{"formula": "Hf2ZrMoN4", "sg": "P-6m2", "case": "P-6m2 order with 0% unlike pairs", "xc": "PET-OMAD-S (machine-learned potential)", "mean atomic volume [Å^3/atom]": 11}